DFT results

Within GAM, AlVO4 (Cmcm) is found to have a bulk modulus of 114 GPa.
Within PET-OMAD-S (machine-learned potential), La2AgAuSi2 (C2/m) is found to have a bulk modulus of 84 GPa.
CoPSe (Pbca) was studied in SevenNet-0 (machine-learned potential), where its bulk modulus equals 119 GPa.
Within SevenNet-l3i5 (machine-learned potential), Ca2Pd2Au3 (C2/m) is found to have a bulk modulus of 78 GPa.
InGa2P2As (Imm2) was studied in PET-OMAD-S (machine-learned potential), where its bulk modulus equals 69 GPa.
Ca3Cu2O5 (Immm) was studied in DFT-PBEsol, where its bulk modulus equals 127 GPa.
Experiment gives PuSe (Fm-3m) a bulk modulus of 98 GPa. PuSe (Fm-3m) was studied in MACE-MPA-0 (machine-learned potential), where its bulk modulus equals 64 GPa.
La4Pt2Pd2AsP3 (Imm2) was studied in MACE-MPA-0 (machine-learned potential), where its bulk modulus equals 102 GPa.
Within DFT-r2SCAN, Y3PSb2 (Fmmm) is found to have a bulk modulus of 70 GPa.
Within MACE-MPA-0+D3(BJ) (machine-learned potential), MgCd3Te2Se2 (Cmm2) is found to have a bulk modulus of 42 GPa.
Within DFT-PBEsol, FeHgO (C2/m) is found to have a bulk modulus of 53 GPa.
IrNi3 (P4/mmm) was studied in PET-OMat-S (machine-learned potential), where its bulk modulus equals 221 GPa.
Within DFT-r2SCAN, ZrTaAu8 (Cmmm) is found to have a bulk modulus of 152 GPa.
BaCuCrAs2 (I-4m2) was studied in PET-OMat-S (machine-learned potential), where its bulk modulus equals 54 GPa.
BeAg2SiTe2Se2 (C2) was studied in SevenNet-l3i5 (machine-learned potential), where its bulk modulus equals 43 GPa.
Within DFT-HSE06, Ti2WP2 (P4/mbm) is found to have a bulk modulus of 202 GPa.